We ran DFT-PBEsol on Sn3Pd2Ni6Sb [Pmm2] and found that its mean atomic volume is 15.8 Å³ per atom.